Relaxed structures from a DFT study of Hf on La's site next to a vacancy of La in La2O3 (P-3m1)

They can include metastable forms and reference structures, such as a clean host or a free molecule. Learned potentials proposed many of the starting structures, and made any amorphous part.

A periodic cell (HfLa46O72), relaxed in HSE06:
119
Lattice="0 13.5758 0 11.757 -6.7879 0 0 -6.7879 -12.2783" pbc="T T T"
O 11.676 -11.463 -11.471
O 1.825 -1.067 -11.453
O 5.99 -1.066 -11.498
O 3.907 2.32 -11.451
O 9.833 -7.969 -11.358
O 5.886 -7.923 -11.401
O 7.924 -4.57 -11.421
O 7.766 2.247 -11.396
O 0.03 2.276 -11.375
O 9.786 -1.172 -11.333
O 1.9 5.874 -11.301
La 0.08 -2.344 -10.767
La 2.007 1.094 -10.77
La 5.791 1.073 -10.783
La 3.892 4.543 -10.756
La 7.826 -9.071 -10.725
Hf 1.531 -5.665 -10.727
La 9.861 -5.701 -10.742
La 7.753 -2.301 -10.747
La 9.678 1.095 -10.741
La 0.025 4.53 -10.713
La 6.059 -5.681 -10.643
O 3.65 -5.819 -10.002
O 1.662 -4.007 -9.501
O 0.193 6.971 -9.439
O 7.806 -6.806 -9.277
O 9.761 -10.265 -9.211
O 6.112 -3.659 -9.18
O 0.019 0.043 -9.162
O 7.806 -0.029 -9.182
O 5.865 3.508 -9.163
O 1.989 3.562 -9.228
O 4.005 -6.934 -9.136
O 9.815 -3.403 -9.111
O 3.907 0.357 -9.068
La 3.928 -4.493 -7.816
La 5.812 -1.062 -7.772
La 1.995 -0.943 -7.76
La 9.879 -7.948 -7.695
La 7.806 -4.519 -7.664
La 11.681 -4.499 -7.707
La 9.677 -1.204 -7.659
La 7.898 2.249 -7.709
La 3.954 2.342 -7.685
La 0.036 9.008 -7.717
La 1.96 5.619 -7.617
La 5.969 5.604 -7.609
O 3.865 -2.243 -7.202
O 0.108 -2.279 -7.147
O 9.851 1.045 -7.076
O 5.84 -5.696 -7.023
O 9.763 -5.714 -7.034
O 7.745 -2.241 -7.005
O 11.718 -2.201 -7.038
O 1.938 1.247 -7.043
O 5.915 1.179 -7.036
O 7.919 4.519 -6.998
O 3.944 4.634 -6.982
O 2.015 7.876 -7.015
O 11.658 -4.517 -5.306
O 3.923 -4.428 -5.349
O 1.97 -1.06 -5.345
O 5.799 -1.089 -5.31
O 7.947 2.23 -5.303
O 0.017 9.053 -5.252
O 9.903 -7.939 -5.237
O 7.817 -4.5 -5.195
O 9.719 -1.164 -5.211
O 3.936 2.34 -5.165
O 1.951 5.608 -5.164
O 5.936 5.628 -5.163
La 3.88 -2.237 -4.657
La 9.745 -5.671 -4.602
La 5.808 -5.641 -4.609
La 0.096 -2.281 -4.624
La 11.711 -2.282 -4.564
La 7.722 -2.234 -4.575
La 9.863 1.106 -4.602
La 1.914 1.204 -4.636
La 5.941 1.192 -4.636
La 2.028 7.927 -4.608
La 7.916 4.484 -4.549
La 3.952 4.595 -4.484
O 3.922 7.061 -3.274
O 6.127 3.212 -3.151
O 5.805 -3.263 -3.086
O 11.712 -0.056 -3.058
O 1.733 3.154 -3.096
O 7.915 6.74 -3.051
O 1.978 10.277 -3.141
O 9.818 -3.437 -3.002
O 7.709 0.016 -3.017
O 0.144 0.066 -2.954
O 3.799 0.123 -2.966
O 9.858 3.374 -3.044
La 3.888 2.256 -1.757
O 3.921 4.545 -1.75
La 11.725 -4.555 -1.595
La 7.829 -4.522 -1.564
La 7.831 2.223 -1.559
La 11.751 2.287 -1.551
La 3.906 9.131 -1.61
La 9.804 -1.168 -1.531
La 5.854 -1.072 -1.514
La 1.96 -0.984 -1.481
La 9.801 5.628 -1.523
La 1.908 5.673 -1.501
La 5.942 5.675 -1.532
O 1.972 7.952 -0.962
O 5.839 7.956 -0.985
O 9.722 -5.701 -0.882
O 7.814 -2.255 -0.895
O 11.741 -2.324 -0.879
O 3.858 -2.176 -0.87
O 9.843 1.089 -0.896
O 7.871 4.477 -0.912
O 0.058 11.338 -0.848
O 5.74 1.258 -0.745
O 2.119 1.358 -0.487

A periodic cell (HfLa46O72, charge -2), relaxed in HSE06:
119
Lattice="0 13.5758 0 11.757 -6.7879 0 0 -6.7879 -12.2783" pbc="T T T"
O 1.79 -7.289 -11.644
O 3.524 -4.641 -11.579
O 0.273 -4.615 -11.503
O 3.919 2.123 -11.469
O 9.797 -7.939 -11.357
O 5.991 -7.801 -11.411
O 11.724 -4.461 -11.404
O 1.948 -1.118 -11.369
O 5.867 -1.139 -11.354
O 7.747 -4.578 -11.301
O 7.906 2.22 -11.35
O 9.896 -1.154 -11.202
La 5.641 -5.671 -10.78
La 0.027 -2.308 -10.752
La 3.885 -2.297 -10.763
La 1.96 1.199 -10.751
La 0.242 4.629 -10.785
La 7.773 -9.059 -10.741
La 9.793 -5.647 -10.725
La 7.834 -2.28 -10.682
La 5.858 1.163 -10.739
La 9.923 1.158 -10.738
Hf 1.945 -5.569 -10.548
O 1.917 -3.658 -9.353
O 10.003 -10.279 -9.281
O 3.447 -6.271 -9.288
O 5.64 -3.409 -9.308
O 0.405 7.074 -9.317
O 0.018 0.015 -9.2
O 3.878 0.006 -9.186
O 1.689 3.355 -9.164
O 7.897 -6.877 -9.081
O 9.692 -3.489 -9.108
O 7.81 -0.1 -9.128
O 6.129 3.243 -9.043
La 3.952 2.365 -7.789
La 1.988 5.775 -7.755
La 9.852 -7.93 -7.724
La 7.859 -4.646 -7.721
La 9.665 -1.236 -7.685
La 5.813 -1.143 -7.696
La 7.832 2.177 -7.714
La 0.016 2.334 -7.708
La 6.021 5.564 -7.723
La 0.012 9.056 -7.67
La 3.877 -4.478 -7.645
La 1.977 -0.984 -7.641
O 3.946 4.626 -7.151
O 5.817 -5.716 -7.105
O 7.749 -2.365 -7.061
O 11.738 -2.157 -7.08
O 9.842 1.016 -7.094
O 9.847 -5.697 -7.03
O 0.097 -2.238 -7.043
O 3.839 -2.208 -7.004
O 5.828 1.098 -7.039
O 2.008 1.216 -7.029
O 7.915 4.454 -7.048
O 1.951 8.009 -6.888
O 9.783 -7.962 -5.33
O 7.864 -4.63 -5.32
O 5.89 -1.184 -5.255
O 9.723 -1.195 -5.255
O 7.878 2.221 -5.265
O 3.954 2.392 -5.299
O 5.961 5.635 -5.297
O 1.969 5.741 -5.342
O 0.034 2.307 -5.172
O 11.654 2.255 -5.244
O 3.946 -4.464 -5.135
O 1.983 -1.023 -5.125
La 3.904 4.643 -4.655
La 5.884 -5.66 -4.601
La 9.837 -5.731 -4.611
La 7.793 -2.386 -4.592
La 0.005 -2.252 -4.582
La 5.866 1.111 -4.621
La 9.785 1.062 -4.614
La 7.878 4.483 -4.597
La 0.051 4.604 -4.635
La 3.93 -2.2 -4.451
La 2.057 1.242 -4.549
La 1.924 8.007 -4.55
O 4.168 0.164 -3.262
O 6.146 -3.558 -3.159
O 2.033 3.776 -3.194
O 1.7 10.128 -3.182
O 11.445 -6.977 -3.097
O 11.694 -0.035 -3.109
O 3.968 6.774 -3.067
O 9.774 -3.454 -2.999
O 7.81 0.007 -2.968
O 5.937 3.429 -3.005
O 9.749 3.424 -2.989
O 7.897 6.72 -3.016
O 1.915 1.22 -1.98
O 3.917 -2.252 -1.709
La 3.918 2.338 -1.689
La 11.698 -4.494 -1.631
La 1.932 -1.054 -1.629
La 11.714 2.294 -1.561
La 1.963 5.67 -1.563
La 7.875 -4.552 -1.548
La 5.905 -1.078 -1.495
La 9.766 -1.135 -1.532
La 7.804 2.262 -1.504
La 5.916 5.647 -1.529
La 9.816 5.636 -1.519
La 3.942 9.023 -1.498
O 1.913 7.945 -0.952
O 7.835 -2.297 -0.872
O 11.744 -2.265 -0.89
O 9.765 1.124 -0.858
O 5.782 1.212 -0.858
O 3.936 4.548 -0.868
O 5.924 7.906 -0.89
O 0.077 11.324 -0.86
O 9.858 -5.674 -0.813
O 7.859 4.512 -0.781

A periodic cell (HfLa46O72), relaxed in DD-r2SCAN (22.5% exact exchange):
119
Lattice="0 13.59 0 11.7693 -6.795 0 0 -6.795 -12.2225" pbc="T T T"
O 11.695 -11.49 -11.41
O 7.924 -4.585 -11.364
O 1.823 -1.08 -11.383
O 5.995 -1.075 -11.433
O 3.91 2.316 -11.391
O 9.841 -7.985 -11.302
O 5.891 -7.938 -11.336
O 9.796 -1.178 -11.277
O 7.776 2.243 -11.343
O 0.028 2.271 -11.32
O 1.899 5.87 -11.231
La 7.836 -9.091 -10.67
Hf 1.535 -5.687 -10.675
La 9.869 -5.711 -10.685
La 0.073 -2.357 -10.704
La 7.763 -2.311 -10.691
La 2.007 1.089 -10.71
La 5.799 1.069 -10.722
La 9.688 1.09 -10.685
La 0.018 4.522 -10.653
La 3.897 4.538 -10.695
La 6.058 -5.694 -10.589
O 3.647 -5.845 -9.97
O 1.678 -4.032 -9.449
O 0.194 6.969 -9.383
O 9.778 -10.28 -9.176
O 7.819 -6.819 -9.221
O 1.987 3.53 -9.182
O 4.01 -6.943 -9.086
O 6.104 -3.653 -9.127
O 9.82 -3.421 -9.088
O 0.008 0.033 -9.124
O 7.818 -0.032 -9.144
O 5.872 3.485 -9.124
O 3.911 0.332 -9.027
La 3.922 -4.51 -7.781
La 5.813 -1.092 -7.754
La 9.883 -7.963 -7.668
La 11.7 -4.516 -7.68
La 1.999 -0.967 -7.742
La 7.895 2.238 -7.677
La 3.955 2.331 -7.652
La 0.032 9.006 -7.677
La 7.815 -4.536 -7.629
La 9.69 -1.208 -7.634
La 1.958 5.619 -7.589
La 5.973 5.603 -7.577
O 3.865 -2.262 -7.16
O 0.105 -2.291 -7.122
O 5.844 -5.71 -6.991
O 9.775 -5.726 -7.003
O 7.761 -2.253 -6.981
O 11.729 -2.215 -7.018
O 9.855 1.042 -7.043
O 1.938 1.226 -7.02
O 5.917 1.159 -7.009
O 7.922 4.512 -6.972
O 3.946 4.628 -6.959
O 2.012 7.872 -6.973
O 11.677 -4.531 -5.278
O 3.922 -4.45 -5.3
O 1.97 -1.076 -5.323
O 5.808 -1.109 -5.285
O 7.944 2.224 -5.27
O 9.906 -7.956 -5.21
O 7.824 -4.516 -5.167
O 9.734 -1.172 -5.187
O 0.014 9.055 -5.214
O 3.936 2.327 -5.144
O 1.951 5.602 -5.139
O 5.937 5.624 -5.138
La 5.817 -5.659 -4.575
La 9.759 -5.686 -4.572
La 0.09 -2.286 -4.598
La 3.883 -2.247 -4.628
La 9.864 1.099 -4.57
La 1.916 1.186 -4.617
La 5.939 1.171 -4.613
La 2.021 7.917 -4.57
La 11.724 -2.294 -4.539
La 7.739 -2.246 -4.55
La 7.918 4.481 -4.523
La 3.953 4.585 -4.455
O 3.923 7.026 -3.236
O 5.818 -3.284 -3.061
O 1.75 3.158 -3.078
O 6.106 3.215 -3.13
O 1.971 10.29 -3.1
O 9.825 -3.443 -2.999
O 11.733 -0.059 -3.045
O 0.135 0.048 -2.954
O 7.73 0.006 -3.01
O 3.814 0.094 -2.967
O 9.859 3.373 -3.029
O 7.911 6.745 -3.042
La 3.893 2.25 -1.75
O 3.922 4.53 -1.711
La 11.741 -4.569 -1.586
La 7.831 -4.535 -1.565
La 7.839 2.219 -1.555
La 3.909 9.129 -1.601
La 9.814 -1.176 -1.529
La 5.859 -1.086 -1.511
La 1.961 -1.007 -1.477
La 11.767 2.281 -1.549
La 9.81 5.625 -1.522
La 1.916 5.665 -1.492
La 5.937 5.67 -1.526
O 1.974 7.95 -0.956
O 5.843 7.956 -0.979
O 9.736 -5.712 -0.887
O 7.822 -2.263 -0.894
O 11.751 -2.34 -0.876
O 3.863 -2.188 -0.861
O 9.851 1.085 -0.898
O 7.878 4.474 -0.912
O 0.054 11.344 -0.842
O 5.747 1.242 -0.745
O 2.116 1.339 -0.483

A periodic cell (HfLa46O72, charge -2), relaxed in DD-r2SCAN (22.5% exact exchange):
119
Lattice="0 13.59 0 11.7693 -6.795 0 0 -6.795 -12.2225" pbc="T T T"
O 1.792 -7.291 -11.588
O 0.288 -4.618 -11.452
O 3.526 -4.645 -11.528
O 5.997 -7.806 -11.361
O 11.745 -4.462 -11.356
O 3.929 2.131 -11.416
O 9.818 -7.941 -11.311
O 7.762 -4.571 -11.257
O 1.956 -1.119 -11.324
O 5.877 -1.136 -11.307
O 7.921 2.233 -11.311
O 9.911 -1.146 -11.168
La 7.789 -9.06 -10.696
La 5.66 -5.675 -10.729
La 9.806 -5.646 -10.679
La 0.032 -2.306 -10.706
La 3.894 -2.294 -10.715
La 1.97 1.201 -10.706
La 5.875 1.172 -10.693
La 9.932 1.163 -10.69
La 0.237 4.633 -10.733
La 7.849 -2.274 -10.639
Hf 1.951 -5.573 -10.515
O 3.45 -6.278 -9.251
O 1.929 -3.657 -9.306
O 5.673 -3.407 -9.264
O 0.4 7.086 -9.279
O 9.998 -10.274 -9.241
O 0.023 0.017 -9.171
O 3.887 -0.006 -9.163
O 7.899 -6.862 -9.073
O 9.731 -3.47 -9.097
O 7.842 -0.07 -9.121
O 1.719 3.362 -9.121
O 6.136 3.262 -9.022
La 3.953 2.379 -7.782
La 9.865 -7.932 -7.71
La 7.859 -4.633 -7.711
La 9.697 -1.22 -7.674
La 5.824 -1.137 -7.68
La 7.852 2.195 -7.699
La 0.019 2.337 -7.687
La 6.02 5.579 -7.717
La 1.998 5.781 -7.733
La 3.881 -4.479 -7.616
La 1.984 -0.99 -7.623
La 0.022 9.069 -7.641
O 5.827 -5.715 -7.09
O 7.773 -2.348 -7.058
O 11.758 -2.156 -7.063
O 9.859 1.032 -7.072
O 3.957 4.633 -7.123
O 9.85 -5.691 -7.024
O 0.096 -2.236 -7.023
O 3.853 -2.207 -6.982
O 5.841 1.108 -7.035
O 2.014 1.214 -7.016
O 7.922 4.477 -7.038
O 1.957 8.017 -6.857
O 9.799 -7.959 -5.316
O 7.87 -4.615 -5.309
O 7.89 2.237 -5.255
O 3.958 2.393 -5.286
O 1.977 5.744 -5.314
O 5.968 5.651 -5.285
O 5.904 -1.174 -5.247
O 9.745 -1.183 -5.243
O 0.035 2.311 -5.168
O 11.677 2.264 -5.214
O 3.956 -4.469 -5.114
O 1.989 -1.025 -5.109
La 5.899 -5.662 -4.586
La 9.844 -5.723 -4.602
La 7.811 -2.367 -4.581
La 0.008 -2.247 -4.566
La 5.878 1.123 -4.615
La 9.797 1.076 -4.594
La 7.889 4.5 -4.586
La 0.05 4.609 -4.618
La 3.919 4.643 -4.638
La 2.058 1.243 -4.536
La 1.936 8.01 -4.523
La 3.944 -2.201 -4.433
O 4.175 0.162 -3.249
O 2.029 3.755 -3.181
O 1.727 10.151 -3.162
O 11.477 -6.958 -3.094
O 6.139 -3.534 -3.148
O 11.716 -0.031 -3.094
O 3.976 6.781 -3.059
O 9.792 -3.441 -3.015
O 7.828 0.017 -2.984
O 5.944 3.441 -3.018
O 9.767 3.435 -2.993
O 7.907 6.747 -3.027
O 1.929 1.217 -1.959
O 3.929 -2.246 -1.696
La 3.924 2.339 -1.693
La 7.888 -4.546 -1.556
La 11.727 -4.499 -1.642
La 1.943 -1.057 -1.634
La 11.734 2.3 -1.567
La 1.969 5.679 -1.569
La 5.913 -1.075 -1.505
La 9.787 -1.131 -1.541
La 7.817 2.272 -1.513
La 5.922 5.662 -1.537
La 9.834 5.652 -1.521
La 3.951 9.045 -1.506
O 1.922 7.955 -0.959
O 7.853 -2.288 -0.885
O 11.761 -2.266 -0.896
O 9.778 1.133 -0.87
O 5.798 1.221 -0.864
O 3.946 4.556 -0.875
O 5.937 7.921 -0.902
O 0.076 11.34 -0.867
O 9.873 -5.669 -0.824
O 7.871 4.526 -0.797

A periodic cell (HfLa46O72), relaxed in r2SCAN:
119
Lattice="0 13.632 0 11.8057 -6.816 0 0 -6.816 -12.2535" pbc="T T T"
O 6.011 -1.08 -11.459
O 11.727 -11.523 -11.44
O 5.91 -7.964 -11.368
O 7.95 -4.598 -11.394
O 1.831 -1.083 -11.407
O 7.8 2.25 -11.373
O 3.923 2.323 -11.42
O 9.872 -8.01 -11.331
O 9.827 -1.184 -11.305
O 0.026 2.277 -11.349
O 1.906 5.887 -11.258
La 7.861 -9.119 -10.696
Hf 1.534 -5.703 -10.702
La 9.898 -5.731 -10.711
La 0.073 -2.364 -10.728
La 7.787 -2.319 -10.716
La 2.012 1.095 -10.736
La 5.818 1.073 -10.749
La 9.718 1.093 -10.711
La 0.019 4.537 -10.68
La 3.908 4.553 -10.722
La 6.076 -5.713 -10.617
O 3.656 -5.849 -10.003
O 1.684 -4.043 -9.474
O 0.189 6.992 -9.408
O 9.809 -10.312 -9.199
O 7.843 -6.842 -9.247
O 7.842 -0.032 -9.167
O 1.995 3.54 -9.208
O 4.027 -6.968 -9.103
O 6.122 -3.667 -9.149
O 9.845 -3.432 -9.106
O 0.006 0.034 -9.146
O 5.892 3.496 -9.147
O 3.926 0.331 -9.048
La 3.936 -4.527 -7.802
La 5.829 -1.093 -7.775
La 2.006 -0.971 -7.765
La 9.916 -7.989 -7.689
La 11.734 -4.531 -7.702
La 9.719 -1.212 -7.657
La 7.92 2.246 -7.699
La 3.968 2.339 -7.675
La 0.032 9.034 -7.697
La 7.839 -4.548 -7.649
La 1.964 5.637 -7.612
La 5.994 5.622 -7.599
O 3.878 -2.27 -7.179
O 0.107 -2.299 -7.139
O 9.886 1.044 -7.06
O 5.864 -5.728 -7.005
O 9.804 -5.744 -7.019
O 7.782 -2.258 -6.999
O 11.765 -2.221 -7.038
O 1.943 1.23 -7.041
O 5.937 1.164 -7.027
O 7.948 4.526 -6.99
O 3.958 4.643 -6.978
O 2.018 7.896 -6.99
O 3.934 -4.465 -5.313
O 11.712 -4.545 -5.292
O 1.976 -1.078 -5.337
O 5.824 -1.111 -5.297
O 7.969 2.231 -5.283
O 9.939 -7.982 -5.222
O 7.849 -4.529 -5.177
O 9.763 -1.177 -5.201
O 3.948 2.335 -5.161
O 1.957 5.618 -5.155
O 5.957 5.64 -5.152
O 0.015 9.082 -5.227
La 5.836 -5.678 -4.583
La 9.789 -5.704 -4.582
La 0.093 -2.294 -4.607
La 3.894 -2.255 -4.638
La 7.761 -2.252 -4.56
La 9.895 1.101 -4.58
La 1.923 1.191 -4.628
La 5.957 1.178 -4.623
La 2.027 7.941 -4.579
La 11.76 -2.301 -4.55
La 7.944 4.495 -4.532
La 3.965 4.599 -4.469
O 3.935 7.04 -3.249
O 5.832 -3.292 -3.068
O 11.767 -0.061 -3.055
O 1.757 3.17 -3.087
O 6.124 3.228 -3.14
O 7.939 6.764 -3.051
O 1.979 10.321 -3.112
O 9.859 -3.453 -3.003
O 0.138 0.049 -2.959
O 7.753 0.007 -3.017
O 3.822 0.097 -2.971
O 9.89 3.383 -3.034
La 3.903 2.256 -1.751
O 3.934 4.543 -1.697
La 11.776 -4.583 -1.593
La 7.856 -4.548 -1.572
La 7.863 2.225 -1.561
La 11.802 2.288 -1.555
La 3.921 9.16 -1.606
La 9.845 -1.181 -1.536
La 5.877 -1.089 -1.519
La 1.967 -1.007 -1.482
La 9.841 5.642 -1.528
La 1.922 5.682 -1.495
La 5.955 5.686 -1.53
O 1.98 7.975 -0.958
O 5.861 7.979 -0.983
O 9.765 -5.731 -0.89
O 7.846 -2.271 -0.898
O 11.789 -2.347 -0.876
O 3.874 -2.194 -0.864
O 9.881 1.087 -0.9
O 7.902 4.488 -0.913
O 0.056 11.378 -0.844
O 5.766 1.245 -0.749
O 2.121 1.344 -0.484

A periodic cell (HfLa46O72, charge -2), relaxed in r2SCAN:
119
Lattice="0 13.632 0 11.8057 -6.816 0 0 -6.816 -12.2535" pbc="T T T"
O 1.802 -7.315 -11.617
O 3.537 -4.66 -11.56
O 0.289 -4.632 -11.484
O 6.016 -7.831 -11.384
O 11.782 -4.474 -11.385
O 1.962 -1.122 -11.352
O 3.942 2.141 -11.442
O 9.848 -7.965 -11.339
O 7.787 -4.587 -11.285
O 5.896 -1.14 -11.336
O 7.945 2.238 -11.336
O 9.941 -1.15 -11.193
La 5.676 -5.691 -10.754
La 0.239 4.649 -10.759
La 7.816 -9.09 -10.72
La 9.839 -5.663 -10.705
La 0.032 -2.314 -10.733
La 3.905 -2.303 -10.74
La 7.872 -2.283 -10.665
La 1.976 1.205 -10.732
La 5.892 1.173 -10.719
La 9.966 1.167 -10.715
Hf 1.958 -5.59 -10.542
O 10.032 -10.307 -9.27
O 3.46 -6.3 -9.274
O 1.936 -3.667 -9.33
O 5.685 -3.423 -9.294
O 0.402 7.11 -9.301
O 0.024 0.022 -9.195
O 3.9 -0.004 -9.187
O 7.927 -6.883 -9.091
O 9.763 -3.484 -9.118
O 7.859 -0.073 -9.14
O 1.724 3.377 -9.146
O 6.15 3.271 -9.04
La 3.967 2.387 -7.805
La 2.004 5.8 -7.756
La 9.895 -7.956 -7.732
La 7.885 -4.65 -7.733
La 9.726 -1.225 -7.697
La 5.843 -1.139 -7.703
La 7.874 2.2 -7.721
La 0.019 2.346 -7.71
La 6.039 5.597 -7.74
La 0.022 9.098 -7.663
La 3.892 -4.492 -7.638
La 1.99 -0.992 -7.648
O 5.845 -5.733 -7.108
O 7.796 -2.358 -7.078
O 11.794 -2.161 -7.081
O 9.888 1.035 -7.09
O 5.857 1.112 -7.05
O 7.948 4.489 -7.057
O 3.968 4.649 -7.143
O 9.883 -5.709 -7.04
O 0.096 -2.242 -7.043
O 3.865 -2.213 -6.999
O 2.021 1.22 -7.036
O 1.962 8.043 -6.874
O 9.83 -7.984 -5.329
O 7.894 -4.632 -5.321
O 5.923 -1.178 -5.262
O 9.773 -1.188 -5.257
O 7.913 2.242 -5.266
O 3.971 2.402 -5.298
O 5.988 5.668 -5.299
O 1.983 5.764 -5.33
O 0.035 2.319 -5.18
O 11.712 2.272 -5.226
O 3.968 -4.482 -5.128
O 1.994 -1.027 -5.13
La 5.916 -5.68 -4.597
La 9.876 -5.741 -4.611
La 7.834 -2.377 -4.592
La 0.009 -2.253 -4.577
La 5.895 1.124 -4.624
La 9.827 1.078 -4.605
La 2.063 1.246 -4.552
La 7.913 4.514 -4.597
La 0.051 4.625 -4.629
La 3.93 4.66 -4.649
La 1.942 8.037 -4.532
La 3.954 -2.206 -4.449
O 4.183 0.153 -3.263
O 6.156 -3.543 -3.155
O 2.035 3.772 -3.19
O 1.737 10.187 -3.175
O 11.512 -6.979 -3.104
O 11.752 -0.031 -3.104
O 3.988 6.8 -3.069
O 9.818 -3.452 -3.018
O 7.852 0.015 -2.987
O 9.797 3.448 -2.997
O 5.964 3.452 -3.02
O 7.933 6.765 -3.031
O 1.936 1.223 -1.964
O 3.942 -2.254 -1.681
La 3.937 2.349 -1.698
La 7.913 -4.562 -1.561
La 11.762 -4.511 -1.648
La 1.951 -1.059 -1.637
La 11.769 2.309 -1.573
La 1.975 5.698 -1.575
La 5.933 -1.081 -1.507
La 9.816 -1.134 -1.548
La 7.841 2.278 -1.52
La 5.941 5.678 -1.543
La 9.863 5.668 -1.527
La 3.964 9.073 -1.51
O 1.927 7.981 -0.962
O 7.877 -2.297 -0.883
O 11.797 -2.272 -0.899
O 9.81 1.137 -0.873
O 5.815 1.222 -0.867
O 3.958 4.57 -0.877
O 5.955 7.945 -0.903
O 0.077 11.377 -0.869
O 9.904 -5.687 -0.826
O 7.896 4.539 -0.797
